Simulation summary

1. NbTaN2 (space group No. 141): MACE-MPA-0 (machine-learned potential) lowest optical-branch frequency at the BZ center (negative for an imaginary mode) -190.6 1/cm
2. Au2Li (space group No. 164), (0001) biaxial strain, ε = +3.6%: PBE lowest optical-branch frequency at the BZ center (negative for an imaginary mode) 37.99 1/cm
3. NbTaLi2O6 (space group No. 148): MACE-MPA-0+D3(BJ) (machine-learned potential) lowest optical-branch frequency at the BZ center (negative for an imaginary mode) -107.0 1/cm
4. Zn3Zr (space group No. 221): PBEsol lowest optical-branch frequency at the BZ center (negative for an imaginary mode) 114.6 1/cm
5. Ni6Pd3PtCo2 (space group No. 25): MACE-MPA-0 (machine-learned potential) lowest optical-branch frequency at the BZ center (negative for an imaginary mode) 77.51 1/cm
6. FeSi-type cobalt monosilicide, (001) biaxial strain, ε = +0.5%: PET-OMAD-S (machine-learned potential) lowest optical-branch frequency at the BZ center (negative for an imaginary mode) 181.3 1/cm
7. TiScRbO4 (space group No. 107): MACE-MPA-0 (machine-learned potential) lowest optical-branch frequency at the BZ center (negative for an imaginary mode) -247.4 1/cm
8. CuAgCl2 (space group No. 156), +3.6% biaxial (0001) strain at constant perpendicular cell length: PBE lowest optical-branch frequency at the BZ center (negative for an imaginary mode) -35.15 1/cm
9. PbZrO3 (lead zirconate) (space group No. 221), in the PbTiO3 lattice: PBE+rVV10L lowest optical-branch frequency at the BZ center (negative for an imaginary mode) -192.4 1/cm
10. Fe4TaHf (space group No. 186): PET-OMat-S (machine-learned potential) lowest optical-branch frequency at the BZ center (negative for an imaginary mode) 64.50 1/cm
11. SnPbRb2I6 (space group No. 123), in the Cs2PbSnI6 lattice: PET-MAD-S 1.6 (machine-learned potential) lowest optical-branch frequency at the BZ center (negative for an imaginary mode) -30.82 1/cm
12. Cr2VTa4N7 (space group No. 12): MACE-MPA-0 (machine-learned potential) lowest optical-branch frequency at the BZ center (negative for an imaginary mode) -94.19 1/cm